- alpha-sodium aluminate: DFT-r2SCAN ρ 3.63 g/cc, formation energy with respect to competing phases 28 meV/atom, atomisation energy per atom 5.37 eV atom⁻¹; vs measured: density 3.61 g/cm³ (α-NaFeO2 type, high-pressure form, synthesised at 110 kbar and 900 C)
- monoclinic H4IrMg3 (#12): DFT-r2SCAN ρ 4.55 g/cc, atomisation energy per atom 3.00 eV atom⁻¹, N(EF) 0.123 per eV per atom
- tetragonal Cl4PdTl2 (#123): r²SCAN+rVV10 ρ 5.26 g/cc, formation energy with respect to competing phases 11 meV/atom, atomisation energy per atom 3.07 eV atom⁻¹
- hexagonal B2Co3Dy (#191): DFT-r2SCAN ρ 9.38 g/cc, formation energy with respect to competing phases 20 meV/atom, N(EF) 0.32 per eV per atom